{"formula": "Eu5Pd2", "sg": "C2/c", "xc": "PET-OMat-S (machine-learned potential)", "Hill-averaged shear modulus G_H [GPa]": 13.53, "VRH Young's modulus [GPa]": 34.87, "isotropic Poisson ratio (VRH)": 0.289, "isotropic aggregate V_P [km/s]": 2.532, "transverse elastic wave velocity in the polycrystal [km/s]": 1.380, "Debye temperature Θ_D from the average sound velocity [K]": 143.6}
{"formula": "Sr4PdAu3Zn4", "sg": "Pm", "xc": "PET-OMat-S (machine-learned potential)", "Hill-averaged shear modulus G_H [GPa]": 17.40, "VRH Young's modulus [GPa]": 46.40, "highest Γ-point phonon frequency of the simulation cell [1/cm]": 144.9, "formation energy referenced to the Pnma phases of SrPdZn and SrAuZn [meV atom⁻¹]": 3.546, "isotropic Poisson ratio (VRH)": 0.333, "isotropic aggregate V_P [km/s]": 3.035}